* clean Ru(0001) vs. SiOCH modelled as methylated a-SiO2 with 2.8 Si-CH3/nm² and 1.4 OH/nm², initial uptake of RuO4 after the inhibitor aniline (100 Pa; a layer with a one-molecule gap in each cell wherever it stays), at 10 Pa precursor: transition-state theory on r2SCAN+rVV10 (no better than guessing on published processes) (remark: this method missed its lab check on sticking probabilities; first steps on ideal surfaces, not a film's selectivity; one patch of a glass that a learned potential made; the slab may have a lower form; this approach missed its lab check on selectivity; uptake on Ru(0001) may be too high; uptake on SiOCH is rough) log10 of the uptake rate on Ru(0001) over that on SiOCH (150 °C) 13.2, log10 of the uptake rate on Ru(0001) over that on SiOCH (250 °C) 11.5, log10 of the uptake rate on Ru(0001) over that on SiOCH (350 °C) 10.2